compound	symmetry	case	method	p-type Seebeck coefficient S (10¹⁹ cm⁻³, 300 K, AMSET) [μV/K]
H1 I2 La1	P63/mmc, hexagonal	temperature: 300, carriers: holes, doping: 19	AMSET in r²SCAN with spin-orbit coupling	437